Simulation summary

Task: estimate the DLPNO-CCSD(T)/CBS//B3LYP-D4 plus ωB97M-V/SMD solvation with no outer waters and a literature proton hydration energy result for the aqueous equilibrium [HfCl(OH)(H2O)6]²⁺ + Cl⁻ + H⁺ ⇌ [HfCl2(H2O)5]²⁺ + 2 H2O (remark: not checked against measurements, and ωB97M-V/SMD's mean absolute error on binding constants is 8.1 log units).
Answer: base-10 logarithm of the equilibrium constant at 25 °C 4.0

Task: estimate the PBE0-D3(BJ)//ωB97X-D3(BJ) result for the dissociative attachment of a free electron to CH2FBr (gas phase, products CH2F⁻ and Br) (remark: not checked against measurements).
Answer: thermochemical onset at 0 K 2.89 eV

Task: estimate the LAK on r2SCAN geometries result for an O atom (bonded to 1 In, 2 Ga and 1 Zn; 2.74 Å from the defect) at an O vacancy holding two H (charge 0; as two H on metals; the missing O was bonded to 1 In, 1 Ga and 2 Zn; nearest metals Ga at 1.9 Å, Zn at 2.2 Å, In at 2.4 Å, Zn at 2.5 Å and Ga at 3.5 Å) in amorphous InGaZnO4 quenched at 3 K/ps (remark: such values missed their lab check; a learned potential made the glass).
Answer: C_Q(¹⁷O) -3.91 MHz

Q: What does DFT (r2SCAN) give for a substitutional La impurity at the Sr site (La(Sr)) in tetragonal strontium titanate (in the q = +1 charge state) (remark: such values missed their lab check)?
A: The initial-state O 1s BE shift vs. the perfect crystal (avg. of 3 atoms, 2.6 Å from defect center) is 0.05 eV, the initial-state O 1s BE shift vs. the perfect crystal (avg. of 4 atoms, 2.7 Å from defect center) is 0.03 eV, the initial-state O 1s BE shift vs. the perfect crystal (avg. of 3 atoms, 2.8 Å from defect center) is 0.02 eV, the initial-state O 1s BE shift vs. the perfect crystal (avg. of 2 atoms, 2.9 Å from defect center) is 0.00 eV and the defect-induced change in the 1s binding energy of one oxygen atom 4.8 Å from the center of the defect (initial-state model, relative to the perfect crystal) is 0.05 eV.

Q: What does DFT (r2SCAN) give for B on Si's site next to Pt on Si's site in diamond cubic Si (space group Fd-3m) (charge +1, C3v symmetry, atom: the defect's B, with 3 Si and 1 Pt as neighbours)?
A: The maximum eigenvalue of the atom's 3×3 on-site Hessian block (all other atoms frozen) is 12.2 eV/Å², the on-site force constant along the intermediate principal axis (all other atoms fixed) is 11.9 eV/Å² and the self-force constant along the softest principal axis with the rest of the lattice frozen is 8.03 eV/Å².

Task: estimate the DFT (PBEsol) result for B interstitial migration in B1 zirconium nitride (path: the lowest for long-range travel) (remark: a rival form or path lies close; not checked against measurements).
Answer: migration volume (positive if pressure raises the barrier) -0.5 Å^3, minimum ∂Em/∂ε_biax over orientations, (001) plane, tensile strain positive -61 meV/%, strain derivative of the migration barrier for biaxial strain in the (001) plane (tensile positive), maximum over orientations 164 meV/%, (∂Em/∂ε)_min over orientations, uniaxial stress along [100], tension positive -120 meV/% and highest change in migration barrier per unit tensile strain over all orientations, uniaxial stress along [100] 69 meV/%

Q: What does r2SCAN+rVV10 give for the reaction OH* + HexSH → C6H13S* + H2O (HexSH = hexanethiol) on methylated amorphous SiO2 (a model of SiOCH), with 2.8 Si-CH3 and 1.4 OH per nm² (1.45 nm² cell) (remark: this method missed its lab check on barriers; one patch of a glass that a learned potential made; the slab may have a lower form)?
A: The Ea from the adsorbed state is 1.69 eV and the energy of the transition state with respect to the separated reactants is 0.83 eV.

Q: What does harmonic transition-state theory on rev-vdW-DF2 give for the reaction (CH3)3CNH2* → (CH3)3CNH* + H* on Mo/N-terminated β-Mo2N(001) (remark: this method missed its lab check on barriers)?
A: The log₁₀ of the forward rate constant kf (s⁻¹) at 200 °C is 3.9, the log₁₀ of the forward rate constant kf (s⁻¹) at 300 °C is 5.4, the log₁₀ of the forward rate constant kf (s⁻¹) at 400 °C is 6.5, the log10 of the backward rate constant in site⁻¹ s⁻¹ at 300 °C and unit coverages is 2.3 and the log₁₀ of the surface reaction probability per collision from the gas phase at 300 °C is 0.0.